DFT results

formula, symmetry, case, theory, remark, result
"h-BN-like AlN with 4.17% In substitution on the cation sublattice, layers constrained to be planar", -, "cell and ions relaxed to zero stress, single Al₄₆In₂N₄₈ SQS cell", DFT (LDA), the same calculation in HSE06 missed its lab check, calculated energy band gap (counting any defect levels) 3.25 eV
non-crystalline Ga-Zn oxide of metal composition Ga:Zn = 1:2, -, "Ga atom (neighbours O at 1.83, 1.83, 1.84 and 1.88 Å; nearest metal Zn at 3.06 Å; 2.4 Å from the defect) at interstitial H (charge +1; as a hydroxyl; nearest metals Ga at 2.4 Å, Zn at 2.5 Å, Zn at 2.5 Å, Zn at 2.6 Å and Zn at 2.8 Å)", LAK ΔSCF on r²SCAN geometries, "not checked against measurements; a learned potential made the glass; includes a lasting rearrangement of the glass; without the cell's charged background, about 0.2 eV higher per unit of positive charge", core-electron binding energy shift ΔCEBE of Ga 2p from the Ga mean in the defect-free film 0.44 eV
alpha-Al2O3, R-3c, "Ga migration by the interstitial mechanism, path: the lowest for long-range travel, charge +1", DFT-PBEsol, a rival form or path lies close; not checked against measurements, "lowest principal component of the activation elastic dipole tensor, transition state minus the orientation average of the ground state (positive if the crystal expands) -5.0 eV; intermediate principal value of the saddle-point elastic dipole tensor relative to the orientation-averaged ground state (positive = expansive) 2.3 eV; maximum eigenvalue of the elastic dipole difference P_saddle − ⟨P_gs⟩, with ⟨ ⟩ the average over orientations (positive = expansive) 7.2 eV"
metal-ferroelectric-metal stack of (111)-oriented Pca2_1 Hf₀.₅Zr₀.₅O₂ and Rh(111) electrodes at zero bias, -, "6 cation planes thick, ordered alloy, fcc Rh strained to fit the film, abrupt single-domain model, polarization counted from cubic fluorite, polarized from bottom to top, with one O vacancy just above cation plane 5 from the bottom (by its place in the cubic fluorite), on a site that is fourfold in the bulk, one per 45 Å², neutral cell, planes counted from the interface that the polarization points away from", r²SCAN+rVV10, not checked against measurements, mean QTAIM charge of the cations in cation plane 1 2.59 e; mean QTAIM charge of the cations in cation plane 2 2.67 e; mean QTAIM charge of the cations in cation plane 3 2.67 e; mean QTAIM charge of the cations in cation plane 4 2.67 e; mean QTAIM charge of the cations in cation plane 5 2.64 e; mean QTAIM charge of the cations in cation plane 6 2.43 e
non-crystalline Ga-Zn oxide of metal composition Ga:Zn = 1:1, -, "O atom (bonded to 2 Ga and 2 Zn at 1.90 to 2.35 Å), melt-quench model no. 1, without defects", DFT-r2SCAN, such values missed their lab check; a learned potential made the glass, oxygen-17 quadrupolar coupling C_Q -3.79 MHz; electric-field-gradient (EFG) asymmetry η 0.48
the reactant complex of the gas-phase ligand exchange Ir(C2H4)2Cp + Al(CH3)3 → Ir(C2H4)2(CH3) + Al(CH3)2Cp, -, singlet, ωB97X-D3(BJ), -, r(Ir–C) of the scissile bond 2.21 Å; Mayer bond index of the Ir-C bond that the reaction cleaves 2.09; r(Al–C) of the scissile bond 1.99 Å; Mayer bond index of the Al-C bond that the reaction cleaves 1.04; distance between the Ir and C atoms that become bonded in the reaction 3.78 Å; Mayer bond index of the Ir-C bond that the reaction creates 0.00
the aqueous cleavage of the Ge-O bond of GeH2(SiH3)-OH (a cluster model of SiGe) by acid hydrolysis with H3O⁺, -, "3 further explicit waters, etchant at 1 mol/L, associative path", LC-ωPBE-D3(BJ)/SMD//B3LYP-D4, this method missed its lab check; the change with temperature is unreliable, log10 of the reaction rate per bond in 1/s from the Eyring equation at 80 °C with 1 M etchant 6.5; log10 of the reaction rate per bond in 1/s from the Eyring equation at 160 °C with 1 M etchant 6.0
gaseous Si(OEt)3⁻, -, "singlet, anion of: triethoxosilicon", ωB97X-D3(BJ), -, energy of zero-point vibrations 5.774 eV